Simulation summary

ordered Mo0.5W0.5Ir2Ga (space group P4/mmm) was studied in HSE06, where its DOS near EF (about ±0.2 eV) equals 0.215 states/eV per atom.
Within HSE06, K2FeRuO6 (space group R3m) (uniaxially strained by -1% along [0001]) is found to have a magnetic moment of 0.20 μB per atom.
Within r2SCAN+D4, CaGaAsO (space group P63mc) (remark: without LO-TO splitting) is found to have a highest optical phonon frequency at Γ of 645 cm-1.
Within TM, InYPo2 (space group R-3m) is found to have a mean atomic volume of 34.4 Å³ per atom.
CaCu6Ga2 (space group P4/mmm) was studied in HSE06, where its mean atomic volume equals 15.5 Å³ per atom.
Within CAM-B3LYP, C8H6S2 (space group P21/c) (+1.2% shear deformation between [001] and [010]) is found to have a calculated lowest direct band-gap energy E_dir of 6.306 eV.
Ba2MgSeO6 (space group Fm-3m) was studied in HSE06 (remark: doubtful: it includes the strain energy of another functional's geometry), where its formation energy equals -2.11 eV per atom.
Within HSE06, ordered Cd2PdGa0.5Al0.5 (space group P-6m2) (-2.4% biaxial strain parallel to (0001)) is found to have a calculated energy band gap of 0.00 eV.